[r2SCAN] orthorhombic Cs₃AgSi₄ (Pmmn): computed band gap = 1.40 eV